[HSE06] alpha-quartz SiO2 in P3221, vacancy of O next to a vacancy of Si, in its lowest form at each charge (remark: depends on the cell's size; not checked against measurements): lowest principal value of the elastic dipole (positive if it expands the crystal) (charge 0) = -33.7 eV, middle principal value of the elastic dipole (positive if it expands the crystal) (charge 0) = -9.2 eV, highest principal value of the elastic dipole (positive if it expands the crystal) (charge 0) = 15.7 eV
[r²SCAN] Ga2O3 in the amorphous phase, O atom (bonded to 3 Ga; 2.48 Å from the defect) at an O vacancy holding one H (charge +1; as H on metal; the missing O was bonded to 3 Ga; nearest metals Ga at 1.9 Å, Ga at 2.1 Å, Ga at 2.1 Å, Ga at 3.0 Å and Ga at 3.2 Å) (remark: such values missed their lab check; a learned potential made the glass): quadrupole coupling C_Q of ¹⁷O = 4.45 MHz, field-gradient asymmetry η = 0.59
[rev-vdW-DF2] the reaction Ru(dmbd)(CO)3* → Ru(dmbd)(CO)2* + CO* on Al-terminated RuAl(100) precovered with 16.1 H per nm², 1.61 nm² cell, dmbd: 2,3-dimethylbutadiene (remark: this method missed its lab check on clean surfaces' barriers; the barrier may be too high, as the path starts above the reactants' lowest state; the saddle has no imaginary mode on a rigid slab): activation barrier from the adsorbed reactant = 0.85 eV, energy of the transition state relative to the gas-phase reactant = -1.53 eV, energy of the transition state less that on the clean surface, both relative to the gas = -0.96 eV
[r2SCAN+rVV10//rev-vdW-DF2] step in which adsorbed Ir(CH2CHCH2)(CO)3 and adsorbed O react to give adsorbed Ir(CO)3 and adsorbed CH2CH(CH2)O on Ir(100) (remark: this method puts whole depositions too far uphill): reaction energy (each species adsorbed separately) = -0.31 eV